Calculated properties

crystal & symmetry & case & functional & remark & bulk modulus B [GPa] \\
\hline
tetragonal intermetallic CoCu$_6$Al & No. 123 & - & EAM (force field) & - & 94 \\
monoclinic Ti$_2$CoSb (titanium cobalt antimonide) & No. 11 & - & PET-OMat-S (machine-learned potential) & - & 115 \\
Sr2WTiO6 & C2/m & - & PBEsol & - & 190 \\
tetragonal intermetallic V$_3$Ag$_2$ & No. 139 & - & HSE06 & - & 125 \\
ZrCo3Ge2Si2 & Pm & - & MACE-MPA-0 (machine-learned potential) & - & 134 \\
Sc2Zr2Se3S3 & Pm & - & PBEsol & - & 46 \\
Heusler GaMnCo$_2$ & - & - & r²SCAN & - & 185 \\
Y3NbO7 & Pnma & - & r²SCAN & - & 139 \\
trigonal Pt$_4$TaSe$_8$Te$_2$ & No. 156 & - & rVV10 & - & 47 \\
tetragonal intermetallic Co$_3$Ru$_2$ & No. 123 & - & PBEsol & - & 279 \\
NbMo6 & R-3m & - & MACE-MPA-0 (machine-learned potential) & - & 308 \\
trigonal Cd$_6$SSe$_3$Te$_2$ & No. 156 & - & PET-OMAD-S (machine-learned potential) & - & 63 \\
cubic NaK$_2$NF$_6$ & No. 225 & - & SevenNet-0 (machine-learned potential) & - & 52 \\
hexagonal Nb$_3$MnSi$_2$Sn$_2$ & No. 187 & - & PET-OMat-S (machine-learned potential) & - & 115 \\
trigonal SiSb$_4$Te$_7$ & No. 164 & - & r²SCAN+rVV10 & - & 32 \\
tetragonal In$_5$GaTe$_8$ (indium gallium telluride) & No. 82 & - & MACE-MPA-0 (machine-learned potential) & - & 30 \\
monoclinic RbTlIn$_2$Cl$_4$ (rubidium thallium indium chloride) & No. 10 & - & PET-OMat-S (machine-learned potential) & - & 17 \\
orthorhombic VTiGe$_2$Si$_2$ & No. 22 & - & r²SCAN & - & 148 \\
tetragonal ScTiFe$_2$C (scandium titanium iron carbide) & No. 123 & - & PBEsol & - & 197 \\
monoclinic intermetallic Ag$_4$Au$_5$Cu & No. 10 & - & PBEsol & - & 150 \\
Ti2WP2 & P4/mbm & - & r²SCAN & - & 188 \\
tetragonal intermetallic Fe$_7$Pt$_3$PdNi$_3$ & No. 99 & - & PBEsol & - & 217 \\
trigonal intermetallic Ni$_2$AuCuSn$_4$ & No. 162 & - & PET-OMat-S (machine-learned potential) & - & 94 \\
rhombohedral Rb$_3$K$_2$LiAs$_2$ (rubidium potassium lithium arsenide) & No. 166 & - & HSE06 & - & 15 \\
cubic intermetallic Ag$_2$Sn$_3$Pb & No. 224 & - & PET-OMat-S (machine-learned potential) & - & 45 \\
triclinic Cu$_2$ZnSnO$_4$ (copper zinc tin oxide) & No. 2 & P$\bar{1}$ site ordering & SevenNet-0 (machine-learned potential) & - & 120 \\
PbCd2SnS4 & Pmmm & - & SevenNet-l3i5 (machine-learned potential) & - & 59 \\
cubic intermetallic MoCd$_6$ & No. 225 & - & r²SCAN & - & 82 \\
trigonal CaH$_2$S$_2$ & No. 164 & fixed SrH$_2$S$_2$ cell & r²SCAN+rVV10 & - & 10 \\
tetragonal HfPtO$_4$ (hafnium platinum oxide) & No. 109 & - & MACE-MPA-0 (machine-learned potential) & - & 202 \\
HfZrTaO6 & I4mm & - & MACE-MPA-0 (machine-learned potential) & - & 265 \\
orthorhombic intermetallic Mn$_3$FeHg$_2$Al$_2$ & No. 69 & - & r²SCAN & doubtful & 98 \\